According to optB86b-vdW, an ultrathin sheet of BiSbSe2Te (+1% biaxial strain in its plane) has an ionization energy of 5.84 eV.
At the PBE level, an ultrathin sheet of zirconium diselenide shows an ionization energy of 5.52 eV.
At the PBE level, an ultrathin sheet of tin selenide (+1% biaxial strain in its plane) shows an ionization energy of 4.53 eV.
According to PBEsol, an ultrathin sheet of ordered W0.5Mo0.5Se2 (+2.4% uniaxial strain along a shortest lattice vector, other dimensions held) has an ionization energy of 5.30 eV.
According to HSE06, an ultrathin sheet of WSSe (+0.75% uniaxial strain along a shortest lattice vector) (remark: doubtful) has an ionization energy of 5.44 eV.
According to r²SCAN, a sheet of In6Se5S (+2% biaxial strain in its plane) has an ionization energy of 6.14 eV.
At the HSEsol level, an ultrathin sheet of Cu2WS2Se2 (+1.6% biaxial strain in its plane) (remark: doubtful: the step to a band edge, which was taken from another method's bands, may not hold here) shows an ionization energy of 6.36 eV.
At the PBE+rVV10L level, an ultrathin sheet of Bi2Te2Se shows an ionization energy of 5.46 eV.
According to r²SCAN, an ultrathin sheet of Al4Te2SeS (remark: doubtful) has an ionization energy of 5.40 eV.
At the SCAN level, an ultrathin sheet of ordered W0.5Mo0.5Te2 shows an ionization energy of 4.88 eV.
According to r²SCAN, an ultrathin sheet of boron arsenide has an ionization energy of 5.09 eV.
According to PBE+D3(BJ), a sheet of BiSbSeTe2 (remark: doubtful) has an ionization energy of 5.10 eV.
According to HSE06@PBE, an ultrathin sheet of SnZnS2 (remark: doubtful) has an ionization energy of 6.52 eV.
According to LDA, an ultrathin sheet of WSeTe (+2.25% uniaxial strain along a shortest lattice vector) (remark: doubtful) has an ionization energy of 5.58 eV.
At the WC level, an ultrathin sheet of HfSeTe (+6% biaxial strain in its plane) (remark: doubtful) shows an ionization energy of 5.07 eV.
At the HSEsol level, an ultrathin sheet of GeSb2Se4 (remark: doubtful) shows an ionization energy of 5.98 eV.